Computed values

| crystal | space group | case | theory | lowest ω_opt(Γ) (< 0 if imaginary) [cm⁻¹] |
|---|---|---|---|---|
| Sc2ZrN3 | Immm | -1.5% uniaxial strain along [010] | r2SCAN | 212.7 |